First-principles data

Task: estimate the r2SCAN result for the stacking fault (4,1) on (0001) in SiC [P63mc] (4H polytype, Zhdanov numbers counted towards the Si face).
Answer: expansion normal to the fault -0.003 Å and step in an electron's potential energy across the fault (going towards the cation face) -0.067 eV

Task: estimate the r2SCAN result for the twin lamella three spacings thick on (111) in Ru [Fm3̄m] (both boundaries taken together) (remark: rough).
Answer: expansion normal to the fault -0.09 Å

Q: What does r2SCAN give for the ISF in Al₀.₇₅In₀.₂₅As (zinc blende, random alloy, (111) fault plane) (unsegregated)?
A: The expansion normal to the fault is 0.024 Å.

Task: estimate the r2SCAN result for the antiphase boundary on (110) in AlCo [Pm3̄m] (fault vector 1/2[11̄1], after lateral relaxation from the ideal structure, 3% tensile strain normal to the plane, including work against the constant stress) (remark: rough).
Answer: expansion normal to the fault 0.19 Å

Task: estimate the r2SCAN result for the coherent twin boundary on (111) in TiAl [P4/mmm] (under 3% tensile strain along the plane's normal, counting the work against that constant stress) (remark: rough).
Answer: expansion normal to the fault 0.00 Å

Q: What does r2SCAN give for the stacking fault on (0001) in NbSi2 [P6222] (with a shift of 1/6[2-1-10]) (remark: rough)?
A: The expansion normal to the fault is 0.10 Å.

Q: What does r2SCAN give for the coherent twin boundary through the cations on (111) in HfN [Fm3̄m] (remark: rough)?
A: The expansion normal to the fault is 0.09 Å.

Q: What does r2SCAN give for the intrinsic stacking fault on (111) in Si [Fd3̄m] (εxx = εyy = −2%, with x and y in the plane)?
A: The expansion normal to the fault is 0.026 Å.

Q: What does r2SCAN give for the inclusion of four cubically stacked layers on (0001) in BeO [P6₃mc] (both boundaries taken together)?
A: The expansion normal to the fault is 0.026 Å and the step in an electron's potential energy across the fault (going towards the cation face) is -0.532 eV.

Task: estimate the r2SCAN result for the inversion domain boundary of the type IDB* on (10-10) in AlN [P6₃mc] (εxx = εyy = −2%, with x and y in the plane).
Answer: expansion normal to the fault 0.038 Å

Q: What does r2SCAN give for the superlattice extrinsic stacking fault on (111) in AuCu₃ [Pm3̄m] (two-layer fault, R = 1/3[1̄1̄2] per layer) (remark: rough)?
A: The expansion normal to the fault is 0.01 Å.

Q: What does r2SCAN give for the (110) generalized stacking fault at u = 0.5b (b = 1/2[11̄1]) in a bcc W₀.₉₁₇Ru₀.₀₈₃ random solid solution (unsegregated) (remark: rough)?
A: The expansion normal to the fault is 0.17 Å.

Q: What does r2SCAN give for the twin lamella three spacings thick on (111) in Ag [Fm3̄m] (both boundaries taken together) (remark: rough)?
A: The expansion normal to the fault is 0.02 Å.

Q: What does r2SCAN give for the intrinsic stacking fault on (111) in Ir [Fm-3m] (under 3% tensile strain along the plane's normal, counting the work against that constant stress) (remark: rough)?
A: The expansion normal to the fault is 0.03 Å.

Task: estimate the r2SCAN result for the antiphase boundary on (110) in ZnS [F4̄3m] (after in-plane rigid-body translation from the ideal structure, free electron concentration 10×10²⁰ cm⁻³).
Answer: expansion normal to the fault 0.381 Å

Task: estimate the r2SCAN result for the inversion domain boundary of the type IDB* on (10-10) in CdS [P6₃mc] (ε⊥ = +3% (tension positive), energies as enthalpies at the resulting constant normal stress).
Answer: expansion normal to the fault 0.10 Å

Q: What does r2SCAN give for the antiphase boundary on (110) in NiAl [Pm-3m] (with a shift of 1/2[1-11], after sliding sideways from the ideal structure, under 3% tensile strain along the plane's normal, counting the work against that constant stress) (remark: rough)?
A: The expansion normal to the fault is 0.10 Å.

Task: estimate the r2SCAN result for random fcc Au₀.₇₅Pd₀.₂₅ alloy with an intrinsic stacking fault on (111) (unsegregated) (remark: rough).
Answer: expansion normal to the fault 0.05 Å

Q: What does r2SCAN give for random fcc Cu₀.₇₅Pd₀.₂₅ alloy with an intrinsic stacking fault on (111) (unsegregated) (remark: rough)?
A: The expansion normal to the fault is 0.02 Å.

Q: What does r2SCAN give for the intrinsic stacking fault on (111) in CdTe [F4̄3m] (free-hole density of 2×10²⁰ /cm³)?
A: The expansion normal to the fault is 0.025 Å.

Q: What does r2SCAN give for the antiphase boundary on (110) in BAs [F4̄3m] (with in-plane displacement from the ideal configuration, biaxial strain ε∥ = +2%)?
A: The expansion normal to the fault is -0.001 Å.

Task: estimate the r2SCAN result for the antiphase boundary on (110) in GaAs [F4̄3m] (laterally shifted from the ideal geometry, p = 10×10²⁰ cm⁻³).
Answer: expansion normal to the fault 0.027 Å